LDA on r2SCAN+rVV10 geometries gives a free-standing ZrO₂ slab (parent phase: monoclinic P21/c, orientation: (110), cation layers: 8) (each face with 1 extra O in peroxide form per 39 Å² surface cell) (remark: not checked against measurements) an E_surf (mean of both faces, relative to the crystal and free O2 at 0 K) of 1.5 J/m^2, a formation energy relative to monoclinic P21/c bulk and gas-phase O₂ at 0 K of 446.3 meV per cation, a reaction energy per O added to the bare film as a peroxide from O₂ (negative if favourable) of -0.190 eV and a vacuum-level difference ΔE_vac between the two sides (absolute value) of 0.00 eV.
r2SCAN on r2SCAN+rVV10 geometries gives a free-standing HfO₂ slab (parent phase: monoclinic P21/c, orientation: (1̄01), cation layers: 8) (ε_∥ = +1.5% (biaxial), no surface passivation) (remark: not checked against measurements) an E_surf (mean of both faces, relative to the equally strained crystal) of 1.6 J/m^2, an excess energy over the strain-free bulk monoclinic polymorph (P21/c) of 449.1 meV per cation, a parent-crystal energy at the film's strain, referenced to the bulk monoclinic P21/c phase at zero strain of 15.6 meV per cation and a vacuum-level difference ΔE_vac between the two sides (absolute value) of 0.00 eV.
LDA on r2SCAN+rVV10 geometries gives an isolated slab with 6 metal-atom layers built from bulk ferroelectric Pca21 Hf₀.₅Zr₀.₅O₂ in the (010) orientation (clean slab, biaxial strain of +1.5%, polar axis along c, alternating Hf/Zr layers) (remark: not checked against measurements; it may have no barrier to the lower form; only metastable) an E_surf (mean of both faces, relative to the equally strained crystal) of 1.9 J/m^2, an excess energy over the strain-free bulk monoclinic polymorph (P21/c) of 633.3 meV per cation and a vacuum-level difference ΔE_vac between the two sides (absolute value) of 0.00 eV.